Formula  Case  Theory  Remark  Core-level C 1s binding-energy shift (relative to C on Ge's site at charge 0) [eV]
germanium (Ge)  C–S defect pair (C(Ge)–S(Ge)), at the measured lattice, charge 0, atom: C with 3 Ge at 1.94 Å, part of the defect  HSE06 ΔSCF on r2SCAN geometries  such values missed their lab check; one k-point can split like atoms by about 0.3 eV  -1.81